First-principles data

Within r2SCAN, the (100) face of TlSbO4 [Cmmm] (13.7 Å film) is found to have a calculated energy band gap of 0.00 eV.

Within PBEsol, the (100) surface of Ru3Ga2Al [Cmmm] (6.3 Å film) is found to have a WF of 4.77 eV.

Within r²SCAN+D3(BJ)-ATM, the (100) face of BaCaCuO3 [C2/m] (12.4 Å film) is found to have a mean density of states in a window of roughly ±0.2 eV centred on EF of 0.112 states/eV per atom.

Cs2TeI4 [I4/mmm] was studied in PBEsol, where its Debye temperature from elastic constants equals 94.06 K.

A neutral tin-site vacancy (V_Sn) (site 2 of 3) in Sn3GeO5 [P21] (36-atom cell) was studied in HSE06, where its calculated maximum gap around the Fermi energy equals 2.195 eV and its calculated energy of the lowest unoccupied state relative to the highest occupied state equals 2.195 eV.

Within PBEsol, Au substituting for Cd in CdGe2O5 [P-1] (1 in 4) is found to have a cell spin magnetic moment of 1 Bohr magnetons and a largest atomic spin magnetic moment of 0.483 Bohr magnetons.

The (001) face of PdAgO2 [P2/m] (14.0 Å film) was studied in r2SCAN, where its WF equals 5.51 eV.

A platinum-on-ruthenium substitution (Pt_Ru) in TaRuRh2 [P4/mmm] (1 in 8) was studied in mBEEF (remark: doubtful: it includes the strain energy of another functional's geometry), where its energy of substitution equals -1.15 eV.

Within LDA, the (110) face of Ti4IrCu [P4/mmm] (4.2 Å film) is found to have a mean density of states in a window of roughly ±0.2 eV centred on EF of 1.718 states/eV per atom.

A neutral zinc-site vacancy (V_Zn) (site 2 of 2) in TiRh4Zn2Ga [P4/mmm] (32-atom cell, from the pure elements) was studied in PBEsol, where its ΔEf equals 2.76 eV.

Ga7N2P5 [I-4m2] was studied in PBEsol, where its calculated maximum gap around the Fermi energy equals 0.364 eV and its calculated energy of the lowest unoccupied state relative to the highest occupied state equals 0.364 eV.

C substituting for N (site 3 of 4) in Y3Sc3In2N8 [R-3m] (1 in 24) was studied in r²SCAN+D3(BJ)-ATM, where its cell spin magnetic moment equals 1 Bohr magnetons and its largest atomic spin magnetic moment equals 0.479 Bohr magnetons.

A germanium-on-gallium substitution (Ge_Ga) (site 5 of 7) in Ga7AlTe4Se4 [P3m1] (1 in 21) was studied in r²SCAN+rVV10 (remark: doubtful), where its cell spin magnetic moment equals 0.498 Bohr magnetons and its largest atomic spin magnetic moment equals 0.065 Bohr magnetons.

Neutral interstitial hydrogen (H_i) in Sc8As3Te3Se [R-3m] (30-atom cell) was studied in HSE06, where its mean density of states in a window of roughly ±0.4 eV centred on EF equals 0.417 states/eV per atom.

Within vdW-DF3-opt2, the (100) face of PdZrSb2 [P4/nmm] (8.5 Å film) is found to have a mean density of states in a window of roughly ±0.2 eV centred on EF of 0.741 states/eV per atom.

The (100) face of TiPtO4 [I41md] (9.7 Å film) was studied in vdW-DF2 (remark: doubtful: it includes the strain energy of another functional's geometry), where its surface energy γ equals 1.15 J/m².

Within PBEsol, a neutral Ba interstitial in Ba2AgZn3Sn4 [P-4m2] (30-atom cell, from the pure elements) is found to have a ΔEf of 3.37 eV.

Within HSE06, a 2D form of Sn3Se4 [R-3m] (2 layers) (remark: doubtful) is found to have a WF of 5.18 eV.

Within HSE06, a molybdenum-on-niobium substitution (Mo_Nb) (next to 8 Nb) in Nb3Ru [Fm-3m] (1 in 24) is found to have an energy of substitution of -0.36 eV.

CaAl2SiO6 [Cc] was studied in GW (G0W0@r²SCAN), where its calculated maximum gap around the Fermi energy equals 7.521 eV and its calculated energy of the lowest unoccupied state relative to the highest occupied state equals 7.521 eV.

A zinc-on-nickel substitution (Zn_Ni) (site 3 of 3) in Co4PtNi3 [Pmma] (1 in 12) was studied in r2SCAN, where its cell parameter a equals 8.211 angstrom, its unit cell dimension b equals 5.011 angstrom, its unit-cell parameter c equals 4.457 angstrom, its average nearest-neighbor distance at the 12-coordinate dopant site equals 2.583 angstrom and its change in cell volume per atom equals 0.825 %.

Within HSEsol, a 2D form of Mo3VSe7Te [Cm] (2 layers) is found to have a calculated energy band gap of 0.00 eV.

Within HSE06, the (11-20) surface of Ba2AuP [R-3m] (9.3 Å film) is found to have a calculated energy band gap of 1.13 eV.

Within rVV10, a sheet of SnSe2 [R-3m] (2 layers) is found to have a cleavage energy Ecl of 0.35 J/m².